LDA gives AlVAs2I2 (Cm) (-3% uniaxial strain along [010]) a density of states within about 0.2 eV of the Fermi level of 0.492 states/eV per atom and a largest spin moment on one atom of 0.000 μB.